Calculated properties

| formula | space group | case | method | remark | result |
|---|---|---|---|---|---|
| Sr-hardystonite (O7Si2Sr2Zn) | - | point defect N(O), site 2c at 0 0.5 0.84 | r2SCAN with HSE06 band edges | further charges may be stable | acceptor ionization energy (0/−) 2.15 eV; (0/−) defect level below the bottom of the conduction band 3.66 eV |
| anorpiment (As2S3) | - | point defect S(As), site 2i at 0.19 0.83 0.16 | HSE06 | further charges may be stable | (+/−) defect level above the top of the valence band 1.10 eV; (+/−) defect level below the bottom of the conduction band 1.53 eV |
| ilmenite-type CuO3V | R-3, No. 148 | point defect Mg(Cu) | r2SCAN with HSE06 band edges | further charges may be stable | (+/0) defect level above the top of the valence band 1.43 eV; donor ionization energy (+/0) 0.02 eV |
| AlCa3P3 | Pnma, No. 62 | point defect H(i) | r2SCAN with HSE06 band edges | - | (+/−) defect level above the top of the valence band 1.13 eV; (+/−) defect level below the bottom of the conduction band 0.43 eV |